When unstrained Co2MnGa (L21, Fm-3m) is measured, the ordered moment is 3 μB (for Mn). Heusler Co₂MnGa (+2% (111) biaxial strain) was studied in PBEsol, where its density of electronic states g(E) within roughly 0.2 eV on either side of the Fermi level equals 0.600 states/eV per atom, its average band velocity magnitude at EF equals 1.867 10⁵ m/s, its spin polarization ratio near the Fermi energy equals 69.66 %, its largest atomic spin magnetic moment equals 2.688 μB, its energy difference ΔE with respect to the unstrained lattice equals 13.04 meV atom⁻¹ and its average in-plane stress (tensile positive) equals 8.941 GPa. AuCd₅ (No. 189) was studied in PBEsol, where its density of electronic states g(E) within roughly 0.2 eV on either side of the Fermi level equals 0.205 states/eV per atom. TiNb2Si2C5 (R3m) (on the lattice of HfNb2Si2C5) was studied in r2SCAN-L, where its density of electronic states g(E) within roughly 0.2 eV on either side of the Fermi level equals 0.411 states/eV per atom. TiZnAl₂ (No. 139) was studied in AM05+SOC, where its density of electronic states g(E) within roughly 0.2 eV on either side of the Fermi level equals 0.823 states/eV per atom and its average band velocity magnitude at EF equals 3.763 10⁵ m/s. Within PBEsol, NbPd₂Al₃ (No. 123) is found to have a density of electronic states g(E) within roughly 0.2 eV on either side of the Fermi level of 0.334 states/eV per atom, an arithmetic mean of the Voigt and Reuss shear moduli of 59.61 GPa, a polycrystalline Young's modulus (Hill) of 159.6 GPa, a stiffness matrix element C11 of 247.4 GPa, a stiffness matrix element C12 of 103.4 GPa and a stiffness matrix element C13 of 150.6 GPa. Within OFR2, LaZn2Ge2 (C2/m) is found to have a density of electronic states g(E) within roughly 0.2 eV on either side of the Fermi level of 0.393 states/eV per atom. Within LDA, Ti4Cr (I4/m) (on the lattice of V4Cr) is found to have a density of electronic states g(E) within roughly 0.2 eV on either side of the Fermi level of 1.197 states/eV per atom. Within optB86b-vdW, CaTiPt₂Sn (No. 119) is found to have a density of electronic states g(E) within roughly 0.2 eV on either side of the Fermi level of 0.755 states/eV per atom.